Calculated properties

HfTaNb2S8 (space group C2/m), sheet, 2 layers
functional: DFT-LDA
electronic DOS in a window of about ±0.2 eV centered on the Fermi energy: 0.386 states/eV per atom

hexagonal Ni2Ge (dinickel germanide) (space group #194)
functional: DFT (PBEsol)
lattice constant a: 3.973 Å
c-axis length: 5.012 Å
observed: a = 3.934, c = 5.056 Å (B8_1)